Relaxed structures from a DFT study of O on C's site at the Si core of the Frank partial of vacancy type in SiC (P63mc)

They can include metastable forms and reference structures, such as a clean host or a free molecule. Learned potentials proposed many of the starting structures, and made any amorphous part.

The defect in the dipole's cell (C359OSi360), relaxed in r2SCAN:
720
Lattice="15.9459 -19.0004 0.0069 16.0182 19.0004 0.1043 0 0 12.3107" pbc="T T T"
Si 19.476 -8.43 0.046
C 14.197 -6.489 0.046
C 21.255 -8.991 0.051
Si 24.799 -8.034 0.068
C 19.486 -6.541 0.063
Si 15.983 -5.929 0.06
Si 21.241 -5.856 0.067
C 16.032 -4.059 0.088
C 21.262 -3.986 0.081
C 10.71 -3.709 0.061
Si 17.796 -3.436 0.088
Si 12.55 -3.336 0.091
Si 23 -3.293 0.073
C 17.872 -1.563 0.111
Si 16.13 -0.933 0.129
Si 21.347 -0.902 0.099
C 16.112 0.931 0.148
Si 19.496 1.552 0.143
C 8.987 2.865 0.115
C 14.288 3.411 0.143
C 19.481 3.424 0.118
Si 10.731 3.747 0.144
Si 21.24 3.985 0.109
Si 16.027 4.058 0.127
C 10.687 5.606 0.109
Si 7.118 5.748 0.065
C 21.274 5.847 0.096
C 16.008 5.931 0.106
Si 12.457 6.376 0.109
Si 17.769 6.571 0.098
C 7.128 7.657 0.064
C 12.468 8.255 0.092
C 17.768 8.464 0.084
Si 10.659 8.684 0.085
Si 15.992 9.078 0.086
C 10.663 10.567 0.07
C 12.691 -1.511 0.167
Si 10.98 -0.87 0.221
C 21.211 0.92 0.152
Si 14.38 1.551 0.178
C 11.041 0.919 0.278
Si 9.221 1.023 0.389
Si 6.355 0.23 1.225
C 7.999 -3.319 1.407
Si 4.459 -2.306 1.427
C 4.493 -0.357 1.355
Si 0.792 0.323 1.449
C 16.783 -16.754 1.487
C 18.618 -14.2 1.526
C 13.224 -14.055 1.518
Si 15.027 -13.496 1.524
Si 20.407 -13.516 1.55
C 15.039 -11.576 1.547
C 9.73 -11.109 1.527
Si 13.284 -10.828 1.542
C 7.946 -8.391 1.507
Si 11.514 -8.15 1.542
C 6.166 -5.676 1.481
Si 7.971 -5.226 1.465
C 2.63 -2.902 1.458
C 6.348 2.286 1.481
Si 2.665 2.878 1.479
C 20.402 -11.586 1.574
Si 18.609 -10.994 1.563
C 18.6 -9.093 1.579
C 13.266 -8.935 1.556
C 23.926 -8.742 1.603
Si 16.831 -8.456 1.575
Si 22.121 -8.297 1.594
C 16.847 -6.567 1.596
C 22.124 -6.425 1.604
C 11.521 -6.267 1.556
Si 18.613 -5.933 1.603
Si 13.34 -5.833 1.586
Si 23.871 -5.691 1.605
C 18.65 -4.061 1.623
C 13.399 -3.983 1.626
C 23.858 -3.861 1.608
Si 15.184 -3.417 1.632
Si 20.399 -3.398 1.622
Si 9.818 -3.012 1.604
Si 25.506 -2.942 1.604
C 29.114 -2.935 1.598
C 20.493 -1.54 1.639
Si 24.259 -1.027 1.607
C 30.896 -0.309 1.579
Si 27.222 0.502 1.614
C 27.335 2.473 1.606
Si 29.177 3.007 1.606
Si 8.037 3.308 1.629
C 22.1 3.33 1.64
Si 23.877 3.771 1.61
C 8.029 5.22 1.616
C 23.934 5.624 1.614
C 18.638 5.933 1.639
Si 25.753 5.988 1.622
Si 9.776 6.099 1.641
Si 15.124 6.537 1.644
Si 20.414 6.505 1.632
C 9.797 7.984 1.626
Si 7.982 8.378 1.605
C 15.123 8.424 1.628
C 20.418 8.389 1.62
Si 23.995 8.718 1.618
Si 13.329 8.942 1.628
Si 18.656 9.076 1.62
C 13.32 10.843 1.612
C 18.643 10.975 1.608
Si 11.511 11.301 1.608
Si 22.204 11.413 1.605
Si 16.86 11.632 1.608
C 11.498 13.218 1.601
C 16.843 13.555 1.595
Si 13.221 14.086 1.598
Si 18.641 14.172 1.586
Si 14.976 16.752 1.581
C 15.277 -1.553 1.669
Si 13.549 -0.915 1.702
Si 18.727 -0.934 1.652
O 25.466 0.28 1.688
C 13.563 0.927 1.731
C 18.661 0.927 1.674
Si 22.177 1.468 1.673
Si 16.937 1.563 1.685
C 11.676 3.322 1.694
C 16.887 3.44 1.667
Si 13.406 3.991 1.679
Si 18.633 4.057 1.655
C 13.37 5.843 1.651
C 9.95 -1.18 1.791
Si 11.824 1.507 1.791
C 8.763 -0.07 2.038
C 7.283 -0.562 2.608
Si 7.182 -2.512 2.902
Si 3.568 0.305 2.929
C 14.041 -16.696 3.035
Si 15.875 -16.098 3.032
Si 8.848 -7.852 3.045
C 8.834 -5.952 3.022
Si 5.314 -4.949 3.013
C 5.347 -3.004 2.975
C 1.721 -0.325 2.975
C 3.587 2.238 3.008
Si 5.404 2.909 3.029
C 15.914 -14.174 3.058
Si 17.713 -13.555 3.068
Si 12.38 -13.305 3.062
C 17.718 -11.636 3.095
C 12.384 -11.39 3.078
Si 15.942 -10.971 3.09
Si 21.266 -10.881 3.121
Si 10.638 -10.574 3.068
C 15.937 -9.075 3.107
C 21.255 -8.991 3.127
C 10.601 -8.681 3.074
Si 14.179 -8.367 3.1
Si 19.476 -8.43 3.123
Si 24.799 -8.034 3.143
C 14.197 -6.489 3.122
C 19.486 -6.541 3.14
C 24.802 -6.159 3.143
Si 15.983 -5.929 3.137
Si 21.241 -5.856 3.145
Si 10.662 -5.573 3.094
Si 26.523 -5.26 3.145
C 10.71 -3.709 3.139
Si 23.002 -3.294 3.145
C 26.497 -3.326 3.143
Si 28.169 -2.34 3.14
C 23.181 -1.383 3.145
C 28.077 -0.278 3.132
Si 29.976 0.353 3.126
C 24.705 3.078 3.15
C 5.383 4.873 3.081
Si 7.118 5.748 3.142
C 7.128 7.657 3.142
C 10.663 10.568 3.147
C 21.306 10.844 3.146
C 15.975 10.981 3.15
Si 14.176 11.552 3.149
Si 19.54 11.585 3.144
C 14.15 13.494 3.138
C 19.53 13.506 3.127
Si 15.932 14.186 3.133
C 15.907 16.116 3.119
Si 17.731 16.75 3.101
C 16.033 -4.059 3.165
C 21.263 -3.987 3.156
Si 17.797 -3.436 3.167
Si 12.55 -3.336 3.169
C 17.873 -1.564 3.191
C 12.691 -1.511 3.244
Si 16.132 -0.934 3.208
Si 21.352 -0.902 3.18
C 16.114 0.93 3.231
C 21.236 0.918 3.203
Si 19.515 1.548 3.201
C 8.986 2.865 3.193
Si 26.54 3.303 3.157
C 14.289 3.411 3.221
C 19.487 3.42 3.19
Si 10.731 3.747 3.222
Si 21.25 3.973 3.18
Si 16.027 4.057 3.205
C 26.602 5.231 3.158
C 10.687 5.606 3.187
C 21.278 5.839 3.165
C 16.008 5.931 3.185
Si 23.076 6.32 3.154
Si 12.456 6.376 3.187
Si 17.769 6.571 3.176
C 23.078 8.197 3.155
C 12.467 8.256 3.17
C 17.768 8.463 3.162
Si 10.659 8.684 3.163
Si 21.323 8.953 3.155
Si 15.992 9.078 3.164
Si 10.98 -0.87 3.299
Si 14.382 1.551 3.259
C 11.04 0.919 3.356
Si 24.271 1.315 3.385
Si 9.221 1.023 3.467
Si 6.355 0.23 4.303
C 4.493 -0.357 4.433
Si 7.971 -5.225 4.543
C 7.999 -3.319 4.485
C 2.63 -2.902 4.536
Si 4.459 -2.306 4.505
Si 0.795 0.324 4.528
C 16.785 -16.753 4.564
C 18.619 -14.199 4.603
C 13.237 -14.038 4.596
Si 15.034 -13.487 4.602
Si 20.407 -13.516 4.627
C 15.044 -11.57 4.625
C 9.734 -11.102 4.605
Si 18.609 -10.994 4.64
Si 13.287 -10.824 4.619
C 13.267 -8.932 4.633
C 7.946 -8.389 4.584
Si 11.515 -8.149 4.619
C 11.521 -6.267 4.633
C 6.166 -5.675 4.559
C 6.348 2.286 4.559
Si 2.666 2.879 4.556
C 20.403 -11.585 4.651
C 18.6 -9.094 4.656
C 23.926 -8.742 4.68
Si 16.831 -8.456 4.652
Si 22.12 -8.3 4.671
C 16.847 -6.567 4.673
C 22.121 -6.431 4.682
Si 18.613 -5.934 4.681
Si 13.34 -5.833 4.663
Si 23.867 -5.701 4.682
C 18.651 -4.062 4.7
C 13.399 -3.983 4.703
C 23.848 -3.878 4.684
Si 15.183 -3.418 4.709
Si 20.401 -3.4 4.7
Si 9.818 -3.012 4.681
Si 25.504 -2.971 4.687
C 29.117 -2.936 4.677
C 15.276 -1.554 4.747
C 20.497 -1.542 4.718
Si 24.241 -1.094 4.699
Si 18.734 -0.934 4.728
C 30.903 -0.308 4.658
C 25.323 0.45 4.669
Si 27.215 0.533 4.673
C 18.689 0.929 4.749
Si 22.171 1.505 4.741
C 27.378 2.52 4.686
Si 29.194 3.028 4.685
Si 8.037 3.308 4.706
C 16.892 3.439 4.743
C 22.092 3.362 4.723
Si 23.876 3.806 4.703
Si 18.64 4.054 4.73
C 8.028 5.22 4.693
C 23.937 5.648 4.693
C 13.369 5.843 4.729
C 18.64 5.931 4.715
Si 25.759 5.999 4.699
Si 9.776 6.099 4.718
Si 15.124 6.537 4.721
Si 20.417 6.501 4.705
C 9.797 7.984 4.703
Si 7.983 8.378 4.683
C 15.123 8.424 4.705
C 20.419 8.387 4.695
Si 23.995 8.72 4.694
Si 13.329 8.943 4.705
Si 18.657 9.075 4.697
C 13.32 10.843 4.69
C 18.643 10.975 4.685
Si 11.511 11.302 4.685
Si 22.204 11.414 4.682
Si 16.86 11.632 4.686
C 11.498 13.219 4.677
C 16.843 13.555 4.673
Si 13.221 14.087 4.677
Si 18.641 14.173 4.663
Si 14.979 16.753 4.66
Si 13.549 -0.915 4.78
C 13.562 0.926 4.809
Si 16.953 1.563 4.762
C 11.676 3.322 4.771
Si 13.406 3.991 4.757
C 9.949 -1.18 4.868
Si 11.824 1.507 4.869
C 8.763 -0.07 5.116
C 7.282 -0.562 5.686
Si 7.182 -2.511 5.98
Si 3.567 0.306 6.007
C 14.048 -16.692 6.113
Si 15.878 -16.097 6.111
C 15.917 -14.171 6.137
Si 17.715 -13.554 6.146
Si 12.387 -13.295 6.139
Si 10.64 -10.57 6.146
Si 8.848 -7.851 6.122
C 8.834 -5.951 6.099
Si 5.314 -4.948 6.091
C 5.347 -3.003 6.053
C 1.721 -0.325 6.054
C 3.587 2.238 6.086
Si 5.404 2.909 6.107
C 17.719 -11.635 6.173
C 12.388 -11.382 6.156
Si 15.945 -10.968 6.168
Si 21.266 -10.882 6.199
C 15.937 -9.073 6.185
C 21.254 -8.993 6.205
C 10.602 -8.679 6.152
Si 14.179 -8.366 6.179
Si 19.474 -8.432 6.201
Si 24.799 -8.036 6.221
C 14.197 -6.489 6.2
C 19.483 -6.545 6.218
C 24.802 -6.164 6.22
Si 15.983 -5.929 6.215
Si 21.237 -5.862 6.223
Si 10.662 -5.573 6.172
Si 26.524 -5.263 6.224
C 16.033 -4.059 6.243
C 21.256 -3.997 6.235
C 10.71 -3.709 6.217
Si 17.797 -3.436 6.243
Si 12.55 -3.337 6.246
Si 22.993 -3.313 6.228
C 26.5 -3.333 6.224
Si 28.169 -2.332 6.216
C 23.159 -1.42 6.227
C 28.091 -0.271 6.203
Si 29.974 0.354 6.202
Si 24.502 1.261 6.187
C 24.714 3.102 6.225
Si 26.553 3.328 6.228
C 5.383 4.873 6.159
C 26.609 5.252 6.237
Si 7.118 5.748 6.22
C 21.277 5.847 6.246
Si 23.074 6.33 6.234
C 7.128 7.657 6.219
C 23.078 8.204 6.233
C 12.468 8.255 6.247
C 17.768 8.464 6.239
Si 10.66 8.684 6.24
Si 21.322 8.955 6.232
Si 15.992 9.078 6.241
C 10.664 10.566 6.224
C 21.305 10.846 6.223
C 15.975 10.982 6.227
Si 14.176 11.552 6.227
Si 19.54 11.586 6.221
C 14.15 13.494 6.217
C 19.53 13.506 6.205
Si 15.932 14.187 6.211
C 15.907 16.116 6.198
Si 17.731 16.75 6.18
C 17.874 -1.563 6.266
C 12.69 -1.511 6.322
Si 16.133 -0.935 6.284
Si 21.359 -0.905 6.258
C 16.119 0.93 6.304
C 21.277 0.92 6.296
Si 19.538 1.548 6.287
Si 14.385 1.55 6.334
C 8.986 2.865 6.27
C 14.29 3.411 6.298
C 19.489 3.421 6.27
Si 10.731 3.747 6.299
Si 21.248 3.982 6.262
Si 16.028 4.057 6.281
C 10.687 5.606 6.264
C 16.009 5.931 6.261
Si 12.456 6.376 6.264
Si 17.77 6.571 6.252
Si 10.98 -0.87 6.377
C 11.04 0.919 6.434
Si 9.221 1.023 6.545
Si 6.355 0.231 7.38
C 4.492 -0.357 7.511
C 16.785 -16.753 7.644
C 6.166 -5.675 7.636
Si 7.971 -5.226 7.621
C 7.999 -3.319 7.563
C 2.63 -2.902 7.615
Si 4.458 -2.306 7.582
Si 0.792 0.324 7.607
C 6.348 2.286 7.636
Si 2.666 2.879 7.635
C 18.619 -14.199 7.682
C 13.238 -14.036 7.674
Si 15.035 -13.487 7.68
Si 20.407 -13.516 7.705
C 15.045 -11.569 7.703
C 20.403 -11.586 7.73
C 9.733 -11.098 7.683
Si 18.609 -10.995 7.718
Si 13.288 -10.822 7.698
C 18.6 -9.095 7.734
C 13.267 -8.93 7.712
Si 16.831 -8.456 7.73
C 7.946 -8.387 7.662
Si 22.119 -8.303 7.75
Si 11.515 -8.148 7.698
C 11.521 -6.266 7.712
Si 13.341 -5.833 7.742
C 30.9 -0.306 7.738
C 25.318 0.441 7.7
Si 27.216 0.525 7.736
Si 18.641 14.173 7.741
Si 14.977 16.755 7.738
C 23.926 -8.743 7.759
C 16.846 -6.567 7.751
C 22.12 -6.435 7.76
Si 18.611 -5.935 7.759
Si 23.867 -5.708 7.761
C 18.648 -4.062 7.778
C 13.399 -3.983 7.781
C 23.847 -3.889 7.764
Si 15.184 -3.418 7.787
Si 20.398 -3.4 7.777
Si 9.818 -3.012 7.759
Si 25.498 -2.971 7.763
C 29.116 -2.934 7.755
C 15.277 -1.554 7.824
C 20.492 -1.54 7.794
Si 24.231 -1.094 7.752
Si 18.732 -0.935 7.805
C 18.688 0.929 7.824
Si 16.953 1.563 7.836
C 27.376 2.522 7.76
Si 29.194 3.028 7.76
Si 8.037 3.308 7.784
C 11.676 3.322 7.849
C 16.89 3.44 7.82
C 22.095 3.359 7.8
Si 23.88 3.803 7.761
Si 13.407 3.991 7.834
Si 18.635 4.056 7.805
C 8.028 5.22 7.771
C 23.935 5.65 7.768
C 13.37 5.842 7.806
C 18.639 5.932 7.792
Si 25.757 6.005 7.776
Si 9.776 6.099 7.796
Si 15.125 6.537 7.798
Si 20.413 6.51 7.781
C 9.797 7.983 7.781
Si 7.983 8.377 7.761
C 15.123 8.423 7.783
C 20.417 8.392 7.773
Si 23.996 8.724 7.773
Si 13.33 8.942 7.783
Si 18.656 9.077 7.775
C 13.32 10.842 7.768
C 18.643 10.976 7.763
Si 11.512 11.3 7.763
Si 22.203 11.414 7.76
Si 16.859 11.633 7.764
C 11.498 13.216 7.756
C 16.843 13.555 7.751
Si 13.22 14.088 7.754
C 9.949 -1.18 7.946
Si 13.55 -0.915 7.857
C 13.563 0.927 7.885
Si 11.825 1.507 7.946
Si 22.2 1.502 7.86
C 8.763 -0.07 8.194
C 7.282 -0.562 8.764
C 5.347 -3.004 9.13
Si 7.182 -2.512 9.057
C 1.719 -0.325 9.133
Si 3.566 0.306 9.086
C 14.044 -16.693 9.191
Si 15.875 -16.098 9.189
C 15.915 -14.173 9.215
Si 17.714 -13.555 9.225
Si 12.384 -13.298 9.215
C 12.386 -11.385 9.233
Si 15.944 -10.969 9.247
Si 10.638 -10.571 9.225
C 10.601 -8.68 9.231
Si 8.848 -7.851 9.201
C 8.834 -5.951 9.178
Si 5.314 -4.948 9.169
Si 24.476 1.267 9.151
C 3.587 2.238 9.165
Si 5.404 2.909 9.185
C 5.383 4.873 9.237
C 17.719 -11.636 9.251
Si 21.266 -10.882 9.277
C 15.937 -9.074 9.264
C 21.254 -8.994 9.284
Si 14.179 -8.367 9.258
Si 19.474 -8.432 9.279
Si 24.799 -8.037 9.301
C 14.197 -6.489 9.279
C 19.483 -6.545 9.296
C 24.801 -6.164 9.302
Si 15.983 -5.929 9.293
Si 21.237 -5.863 9.299
Si 10.662 -5.573 9.25
Si 26.524 -5.266 9.301
C 16.033 -4.059 9.321
C 21.254 -3.997 9.312
C 10.71 -3.709 9.294
Si 17.796 -3.436 9.321
Si 12.55 -3.336 9.324
Si 22.991 -3.313 9.3
C 26.498 -3.336 9.299
Si 28.164 -2.332 9.293
C 17.873 -1.563 9.344
C 23.154 -1.418 9.296
Si 21.353 -0.907 9.335
C 28.071 -0.271 9.287
Si 29.965 0.354 9.281
C 8.986 2.865 9.348
C 24.701 3.098 9.29
Si 26.544 3.324 9.299
C 19.482 3.424 9.345
Si 21.236 3.995 9.327
C 26.604 5.246 9.313
C 10.687 5.606 9.342
Si 7.118 5.748 9.298
C 16.009 5.931 9.339
C 21.273 5.855 9.32
Si 23.072 6.331 9.306
Si 12.457 6.376 9.342
Si 17.77 6.571 9.33
C 7.128 7.657 9.297
C 23.077 8.205 9.31
C 12.468 8.255 9.325
C 17.769 8.464 9.317
Si 10.66 8.683 9.318
Si 21.321 8.955 9.311
Si 15.992 9.078 9.319
C 10.664 10.566 9.303
C 21.305 10.846 9.301
C 15.975 10.982 9.305
Si 14.176 11.552 9.304
Si 19.54 11.586 9.299
C 14.149 13.494 9.294
C 19.53 13.506 9.283
Si 15.931 14.187 9.289
C 15.906 16.117 9.276
Si 17.73 16.75 9.258
C 12.691 -1.511 9.399
Si 16.132 -0.934 9.362
C 16.117 0.931 9.379
C 21.249 0.921 9.375
Si 14.383 1.551 9.411
Si 19.518 1.552 9.364
C 14.289 3.411 9.376
Si 10.731 3.747 9.377
Si 16.028 4.057 9.359
Si 10.98 -0.87 9.454
C 11.04 0.919 9.51
Si 9.221 1.023 9.622
Si 6.355 0.23 10.458
C 8 -3.319 10.641
C 4.493 -0.357 10.588
C 16.782 -16.754 10.722
C 7.946 -8.39 10.74
C 6.166 -5.676 10.714
Si 7.971 -5.226 10.699
C 2.63 -2.902 10.692
Si 4.459 -2.306 10.66
Si 0.79 0.323 10.685
C 6.348 2.286 10.714
Si 2.665 2.878 10.713
C 18.618 -14.2 10.76
C 13.232 -14.042 10.751
Si 15.031 -13.49 10.757
Si 20.407 -13.517 10.783
C 15.042 -11.572 10.78
C 20.402 -11.586 10.808
C 9.732 -11.105 10.761
Si 18.609 -10.995 10.797
Si 13.285 -10.826 10.776
C 18.6 -9.094 10.813
C 13.266 -8.933 10.791
C 23.926 -8.743 10.837
Si 16.831 -8.456 10.809
Si 22.12 -8.301 10.827
Si 11.514 -8.149 10.776
C 16.846 -6.567 10.83
C 22.12 -6.431 10.838
C 11.521 -6.267 10.79
Si 18.612 -5.934 10.837
Si 13.34 -5.833 10.82
Si 23.866 -5.703 10.84
C 23.845 -3.879 10.843
Si 9.818 -3.012 10.837
Si 25.503 -2.975 10.837
C 29.113 -2.934 10.832
Si 24.229 -1.106 10.812
C 30.891 -0.308 10.816
C 25.261 0.46 10.756
Si 27.177 0.536 10.813
C 27.366 2.514 10.834
Si 29.187 3.023 10.836
Si 23.86 3.806 10.822
C 8.029 5.22 10.849
C 23.93 5.647 10.843
Si 7.983 8.377 10.839
C 13.32 10.842 10.845
C 18.643 10.975 10.841
Si 11.512 11.3 10.841
Si 22.203 11.413 10.838
Si 16.86 11.632 10.841
C 11.498 13.217 10.835
C 16.843 13.555 10.828
Si 13.22 14.087 10.832
Si 18.641 14.173 10.819
Si 14.974 16.752 10.816
C 18.649 -4.062 10.857
C 13.399 -3.983 10.859
Si 15.183 -3.417 10.865
Si 20.399 -3.401 10.854
C 15.277 -1.553 10.901
C 20.492 -1.542 10.872
Si 13.549 -0.915 10.934
Si 18.729 -0.933 10.884
C 18.675 0.931 10.903
Si 22.075 1.533 10.934
Si 16.944 1.563 10.914
Si 8.037 3.308 10.862
C 11.676 3.322 10.926
C 16.889 3.44 10.899
C 22.067 3.382 10.87
Si 13.407 3.991 10.912
Si 18.635 4.057 10.886
C 13.37 5.842 10.884
C 18.639 5.932 10.871
Si 25.754 5.995 10.855
Si 9.776 6.099 10.874
Si 15.124 6.537 10.876
Si 20.415 6.505 10.863
C 9.797 7.984 10.859
C 15.123 8.424 10.861
C 20.419 8.389 10.852
Si 23.995 8.719 10.852
Si 13.329 8.942 10.861
Si 18.656 9.076 10.853
C 9.95 -1.18 11.023
C 13.562 0.927 10.962
Si 11.824 1.507 11.023
C 8.763 -0.07 11.271
C 7.283 -0.562 11.841
Si 24.188 1.341 12.004
Si 7.182 -2.512 12.135
Si 5.315 -4.949 12.246
C 5.347 -3.004 12.208
C 1.72 -0.326 12.209
Si 3.567 0.305 12.162
C 3.587 2.237 12.242
C 14.036 -16.697 12.268
Si 15.873 -16.1 12.267
C 15.912 -14.175 12.292
Si 17.713 -13.556 12.302
Si 12.375 -13.311 12.293
C 17.717 -11.637 12.329
C 12.381 -11.394 12.311
Si 15.942 -10.972 12.324
Si 10.636 -10.575 12.302
C 15.937 -9.075 12.342
C 10.601 -8.682 12.309
Si 14.179 -8.368 12.335
Si 8.848 -7.852 12.279
C 8.834 -5.952 12.255
Si 10.662 -5.573 12.328
Si 5.404 2.909 12.263
C 5.383 4.873 12.314
Si 17.73 16.749 12.335
Si 21.266 -10.881 12.355
C 24.801 -6.161 12.378
Si 26.523 -5.264 12.38
C 26.494 -3.333 12.377
Si 28.159 -2.342 12.37
C 23.177 -1.376 12.382
C 28.032 -0.278 12.369
Si 29.962 0.354 12.359
C 24.684 3.071 12.358
Si 26.526 3.291 12.37
C 26.595 5.222 12.394
Si 23.074 6.321 12.392
C 23.078 8.197 12.39
Si 21.322 8.953 12.39
C 21.306 10.844 12.379
C 15.975 10.981 12.383
Si 14.176 11.552 12.382
Si 19.54 11.585 12.377
C 14.15 13.493 12.371
C 19.53 13.506 12.36
Si 15.931 14.186 12.366
C 15.906 16.116 12.353
